## tetragonal ScTiTaO₆ (P4₂nm, no. 102)
MACE-MPA-0+D3(BJ) (machine-learned potential) results
B0: 207 GPa

## Ga3AlSb3As (R3m)
DFT (PBEsol) results
remark: doubtful
density of states within about 0.2 eV of the Fermi energy: 0.031 states/eV per atom